Computed values

InCuO (Cmme) was studied in DFT (PBEsol), where its lattice parameter a equals 5.946 Å, its b-axis length equals 8.509 Å, its c equals 4.038 Å, its theoretical density equals 6.320 g/cm³ and its avg. NN distance rNN equals 1.992 Å.

TiSi4C5 (Imm2) was studied in PET-MAD-S 1.6 (machine-learned potential), where its compression modulus equals 208 GPa.

Within AM05, TaAg3 (Pm-3m) (+3% uniaxial strain along [111]) (remark: doubtful) is found to have an E(ε) − E(0) of 7.293 meV per atom.

SnTiMoTe6 (Cm) (+1% biaxial strain in the (001) plane) was studied in rev-vdW-DF2, where its electronic density of states near the Fermi level (within about 0.2 eV) equals 0.526 states/eV per atom, its E(ε) − E(0) equals 1.330 meV per atom and its mean in-plane stress σ∥ (positive = tensile) equals 0.809 GPa.